We ran r2SCAN on the tetragonal Co4PtNi4 (110) surface (space group I4/mmm) (10.6-Å-thick slab) (remark: doubtful: the run may have ended in a false, metastable or unconverged electronic or spin state) and found that its E_vac − EF is 4.79 eV.

We ran LDA on Ti2Co3Ir (space group R-3m) and found that its electronic density of states near the Fermi level (within about 0.4 eV) is 1.444 states/eV per atom.

We ran HSE06 on monoclinic ordered AlAs0.6Sb0.4 (space group Cm) and found that its formation enthalpy is -0.47 eV atom⁻¹.

When the tetragonal Rh2NiGa3 (110) surface (space group P4/mmm) (8.5-Å-thick slab) is calculated with r2SCAN, the surface energy is 1.22 J/m².

We ran PBEsol on a S dopant on an O site (6-fold site) in hexagonal Ba3LaRu2O9 (space group P63/mmc) (1 of 18 replaced) (remark: doubtful: the moment doesn't fit the electron count, so bands are partly filled on this k-mesh) and found that its electronic density of states near the Fermi level (within about 0.4 eV) is 0.376 states/eV per atom, its spin polarisation near the Fermi level is -42.23 %, its net spin magnetisation per cell is 5.407 Bohr magnetons and its maximum spin magnetic moment on a single atom is 0.798 Bohr magnetons.

When a Mo dopant on a Ti site in cubic Ti3Ni (space group Pm-3n) (1 of 24 replaced) is calculated with PBEsol, the substitutional energy is -0.21 eV.

We ran PBEsol on the neutral Si vacancy in monoclinic Lu2Si2O7 (space group P21/c) (44-atom simulation cell) and found that its net spin magnetisation per cell is 4 Bohr magnetons and its maximum spin magnetic moment on a single atom is 0.931 Bohr magnetons.

We ran BEEF-vdW on tetragonal Al4SnGeTe2 (space group I-4) and found that its electron band mass is 0.09 m_0.

We ran HSE06 on triclinic K2Sb2STeSe2 (space group P1) and found that its average distance between Te and its 2 nearest neighbours is 2.925 angstrom.

We ran r2SCAN on a B dopant on an O site (site 2 of 3) in orthorhombic Fe3O4 (space group Amm2) (1 of 24 replaced) and found that its electronic density of states near the Fermi level (within about 0.4 eV) is 0.277 states/eV per atom, its spin polarisation near the Fermi level is 8.97 %, its net spin magnetisation per cell is 1.414 Bohr magnetons and its maximum spin magnetic moment on a single atom is 3.882 Bohr magnetons.

We ran r2SCAN on tetragonal Zr2Pd2InBi (space group I-42d) and found that its volume per atom is 22.1 Å³/atom.

When the rhombohedral RbScTe2 (11-20) surface (space group R-3m) (10.6-Å-thick slab) is calculated with HSE06, the average nearest-neighbor distance ⟨dNN⟩ is 3.047 angstrom, the z_max − z_min of the slab's atomic positions is 9.628 angstrom and the shortest interatomic contact is 2.777 angstrom.